Compound & Symmetry & Case & Method & Result \\
\hline
O8PtSSe & Cm & +1.6% biaxial strain in (010), no Poisson relaxation & r2SCAN+D3(BJ) & lowest Γ-point phonon frequency excluding acoustic modes (imaginary reported as negative) 66.50 cm^-1 \\
ordered AlP0.5As0.25Sb0.25 & Amm2 & (001) biaxial strain, ε = -1.5% & DFT (PBEsol) & lowest Γ-point phonon frequency excluding acoustic modes (imaginary reported as negative) 48.62 cm^-1; average κ_L at 300 K 28.83 W/m·K; average lattice thermal conductivity of the isotopically pure crystal at 300 K 29.23 W/m·K \\
AgNi2Ru & R-3m & - & PET-OMat-S (machine-learned potential) & lowest Γ-point phonon frequency excluding acoustic modes (imaginary reported as negative) 68.77 cm^-1 \\
VRu2Zn & P4/mmm & -1.5% uniaxial strain along [110], other dimensions held & PET-MAD-S 1.6 (machine-learned potential) & lowest Γ-point phonon frequency excluding acoustic modes (imaginary reported as negative) 124.7 cm^-1 \\
rock-salt CdS & Fm-3m & (110) biaxial strain, ε = -1% & hybrid DFT (HSE06) & lowest Γ-point phonon frequency excluding acoustic modes (imaginary reported as negative) 125.8 cm^-1 \\
GeS2 & P63mc & - & rVV10 & lowest Γ-point phonon frequency excluding acoustic modes (imaginary reported as negative) 30.94 cm^-1 \\
CoCuTiW & Pmmm & - & DFT (r2SCAN) & lowest Γ-point phonon frequency excluding acoustic modes (imaginary reported as negative) 136.0 cm^-1 \\
Cl6KNb & R-3 & external pressure of 8 GPa & DFT (PBEsol) & lowest Γ-point phonon frequency excluding acoustic modes (imaginary reported as negative) 103.6 cm^-1; average high-frequency dielectric constant 5.442; long-wavelength refractive index n_∞ averaged over polarisation directions 2.333; refractive index difference n_e − n_o 0.000 \\
AgCa2CuLa2P4 & Cm & - & DFT (PBEsol) & lowest Γ-point phonon frequency excluding acoustic modes (imaginary reported as negative) 72.08 cm^-1 \\
GaIrV & P-62m & - & MACE-MPA-0 (machine-learned potential) & lowest Γ-point phonon frequency excluding acoustic modes (imaginary reported as negative) 41.54 cm^-1 \\
N5Nb2TiV2 & P3m1 & - & DFT (PBEsol) & lowest Γ-point phonon frequency excluding acoustic modes (imaginary reported as negative) 116.8 cm^-1; ρ_ph(300 K) in the ab plane 28.48 μΩ·cm; phonon-limited resistivity along the c axis at 300 K 112.2 μΩ·cm; e-ph coupling constant 0.226; electron MFP at 300 K 8.861 nm \\
ordered Si0.5Sn0.5 & P63mc & (0001) biaxial strain, ε = -1% & PET-OMAD-S (machine-learned potential) & lowest Γ-point phonon frequency excluding acoustic modes (imaginary reported as negative) 25.86 cm^-1 \\